Simulation summary

| Compound | Symmetry | System | Theory | Remark | Result |
|---|---|---|---|---|---|
| As1 In1 | F-43m, No. 216 | in tension along [100], other stresses relaxed | r²SCAN | - | true axial stress σt under 15% tensile strain 9.14 GPa; true axial stress σt under 17.5% tensile strain 10.7 GPa; true axial stress σt under 20% tensile strain 12.1 GPa; true axial stress σt under 22.5% tensile strain 13.2 GPa; true axial stress σt under 25% tensile strain 14.2 GPa; true axial stress σt under 27.5% tensile strain 14.9 GPa |
| Si | Fd-3m, No. 227 | ordered alloy formed by replacing 1 out of every 16 Si atoms with As, neutral Si15As cell of symmetry F-43m, in tension along [111], other stresses relaxed | r²SCAN | - | true axial stress σt under 15% tensile strain 17.2 GPa; true axial stress σt under 17.5% tensile strain 17.6 GPa; true axial stress σt under 20% tensile strain 17.5 GPa; true axial stress σt under 22.5% tensile strain 16.2 GPa |
| GaN | P63mc | wurtzite structure, in tension along [2-1-13], other stresses relaxed | r²SCAN | - | true axial stress σt under 15% tensile strain 33.5 GPa; true axial stress σt under 17.5% tensile strain 36.4 GPa; true axial stress σt under 20% tensile strain 37.6 GPa; true axial stress σt under 21.2% tensile strain 37.0 GPa; true axial stress σt under 22.5% tensile strain 24.0 GPa |
| TiN | Fm-3m | under a constant hydrostatic pressure of 8 GPa, in tension along [111], other stresses relaxed, stress and strain counted from the hydrostatic state | GGA-PBEsol | - | true axial stress σt under 1% tensile strain 4.61 GPa; true axial stress σt under 2.5% tensile strain 11.4 GPa; true axial stress σt under 5% tensile strain 22.4 GPa; true axial stress σt under 7.5% tensile strain 33.0 GPa; true axial stress σt under 10% tensile strain 43.3 GPa; true axial stress σt under 12.5% tensile strain 53.1 GPa |
| Al1 N1 | P6_3mc, No. 186 | ordered alloy formed by replacing 1 out of every 6 Al atoms with Sc, wurtzite structure, neutral Al5ScN6 cell of symmetry P31m, in tension along [0001], other stresses relaxed | GGA-PBEsol | - | true axial stress σt under 1% tensile strain 2.21 GPa; true axial stress σt under 2.5% tensile strain 5.80 GPa; true axial stress σt under 5% tensile strain 12.2 GPa; true axial stress σt under 7.5% tensile strain 18.7 GPa; true axial stress σt under 10% tensile strain 25.0 GPa; true axial stress σt under 12.5% tensile strain 30.5 GPa |
| N4 Si3 | P6_3/m, No. 176 | β-Si3N4-type structure, in uniaxial strain normal to (11-20), lateral lattice held | r²SCAN | - | true axial stress σt under 1.2% tensile strain 5.22 GPa; true axial stress σt under 3% tensile strain 12.8 GPa; true axial stress σt under 6% tensile strain 24.7 GPa; true axial stress σt under 9% tensile strain 35.2 GPa; true axial stress σt under 12% tensile strain 44.3 GPa; true axial stress σt under 15% tensile strain 51.6 GPa |
| SiO2 | P3121 | α-quartz structure, in tension along [2-1-13], other stresses relaxed | RPBE | the indices depend on the axes' setting, which may be turned 180° about c from the usual one | true axial stress σt under 3.8% tensile strain 4.31 GPa; true axial stress σt under 5% tensile strain 6.45 GPa; true axial stress σt under 7.5% tensile strain 10.8 GPa; true axial stress σt under 10% tensile strain 15.3 GPa; true axial stress σt under 12.5% tensile strain 20.0 GPa; true axial stress σt under 15% tensile strain 24.5 GPa |
| Al1 Ni1 | Pm-3m, No. 221 | in tension along [100], other stresses relaxed | RPBE | - | true axial stress σt under 30% tensile strain 17.0 GPa; true axial stress σt under 32.5% tensile strain 19.7 GPa; true axial stress σt under 35% tensile strain 22.5 GPa; true axial stress σt under 37.5% tensile strain 25.1 GPa |
| N1 Ta1 | P-6m2, No. 187 | WC-type structure, in uniaxial strain normal to (11-20), lateral lattice held | GGA-PBEsol | - | true axial stress σt under 1.2% tensile strain 7.72 GPa; true axial stress σt under 3% tensile strain 18.2 GPa; true axial stress σt under 6% tensile strain 33.3 GPa; true axial stress σt under 9% tensile strain 45.1 GPa; true axial stress σt under 12% tensile strain 54.4 GPa; true axial stress σt under 15% tensile strain 61.3 GPa |
| Ir | Fm-3m, No. 225 | in tension along [100], other stresses relaxed | GGA-PBEsol | past the first instability in r2SCAN | true axial stress σt under 12.5% tensile strain 44.9 GPa; true axial stress σt under 15% tensile strain 48.4 GPa; true axial stress σt under 17.5% tensile strain 50.9 GPa; true axial stress σt under 20% tensile strain 52.2 GPa; true axial stress σt under 22.5% tensile strain 52.8 GPa; true axial stress σt under 25% tensile strain 53.0 GPa |
| InP | F-43m | in tension along [110], other stresses relaxed | RPBE | - | true axial stress σt under 15% tensile strain 8.27 GPa; true axial stress σt under 17.5% tensile strain 8.93 GPa; true axial stress σt under 20% tensile strain 9.43 GPa; true axial stress σt under 22.5% tensile strain 9.78 GPa; true axial stress σt under 25% tensile strain 9.95 GPa; true axial stress σt under 27.5% tensile strain 9.95 GPa |
| Cu | Fm-3m, No. 225 | in tension along [111], other stresses relaxed | r²SCAN | past the first instability in r2SCAN | true axial stress σt under 12.5% tensile strain 20.1 GPa; true axial stress σt under 15% tensile strain 22.0 GPa; true axial stress σt under 17.5% tensile strain 23.1 GPa; true axial stress σt under 18.1% tensile strain 23.3 GPa; true axial stress σt under 18.8% tensile strain 23.5 GPa; true axial stress σt under 20% tensile strain 23.8 GPa |